First-principles data

According to PBEsol on r²SCAN geometries, iridium diffusing by the vacancy mechanism in pentatitanium trisilicide (Ti$_5$Si$_3$) in P6$_3$/mcm (substitutional on the Ti site, paired with a Ti vacancy, chemical potentials limited by the elemental phases or spontaneous vacancy formation, competing compounds neglected) (remark: the same calculation in r2SCAN missed its lab check; diffusion in real samples may be far faster) has an activation energy of diffusion with equilibrium vacancies (Ti-rich) of 5.68 eV and an activation energy of diffusion with equilibrium vacancies (Si-rich) of 4.34 eV.
According to r2SCAN, silicon diffusing by the vacancy mechanism in Al$_3$Ni$_2$ in P-3m1 (substitutional on the Al site, paired with an Al vacancy, chemical potentials limited by the elemental phases or spontaneous vacancy formation, competing compounds neglected) (remark: this method missed its lab check; diffusion in real samples may be far faster) has an activation energy of diffusion with equilibrium vacancies (Ni-rich) of 3.17 eV and an activation energy of diffusion with equilibrium vacancies (Al-rich) of 4.23 eV.
At the optB86b-vdW on r²SCAN geometries level, yttrium diffusing by the vacancy mechanism in gold (Au) in Fm-3m (Au-site substitutional–vacancy pair, vacancy also on the Au site) (remark: the same calculation in r2SCAN missed its lab check on differences between solutes) shows an activation energy of diffusion with equilibrium vacancies of 1.22 eV and an activation energy of diffusion at a fixed vacancy concentration of 0.61 eV.
At the r2SCAN level, Ni migration by the vacancy mechanism in Ru2Al3 in I4/mmm (on Ru's site, paired with a vacancy of Ru, rich limits set by the pure elements or spontaneous vacancies, ignoring other compounds) (remark: this method missed its lab check; an upper bound; diffusion in real samples may be far faster) shows an activation energy of diffusion with equilibrium vacancies (Ru-rich) of 5.73 eV and an activation energy of diffusion with equilibrium vacancies (Al-rich) of 3.82 eV.